Simulation summary

We ran r2SCAN+rVV10 on a neutral Sb atom on N's site in clean AlN(11-20) (1.07 nm² cell) (remark: includes a rearrangement of the surface) and found that its mean length of the Sb atom's bonds to the host (in the top atomic layer) is 2.67 Å, its mean length of the Sb atom's bonds to the host (in the second atomic layer) is 2.69 Å, its mean length of the Sb atom's bonds to the host (in the third atomic layer) is 2.76 Å and its mean length of the Sb atom's bonds to the host (in the fourth atomic layer) is 2.53 Å.